Calculated properties

[a mean-field microkinetic model on optB88-vdW//rev-vdW-DF2 (worse than guessing on published processes)] Ir deposition on an Ir(100) substrate by thermal ALD with sequential exposures to Ir(CH2CHCH2)3 and then O3, doses: 10 Pa for 2 s then 100 Pa for 10 s, with 5 s purges (remark: this model missed its lab check; the model has no sink for the precursor's carbon, so any that stays limits growth; self-limited growth): net Ir growth per cycle (200 °C) = 1.5 atoms/nm², net Ir growth per cycle (300 °C) = 1.5 atoms/nm²